First-principles data

KSmO₂ (space group #166) / BEEF-vdW / net spin moment 1.25 μ_B/atom